Experiment gives BaGe2 (Pnma) a band gap of 1.0 eV (orthorhombic). When barium digermanide [Pnma, #62] is calculated with r2SCAN+rVV10, the calculated band gap E_g is 0.74 eV.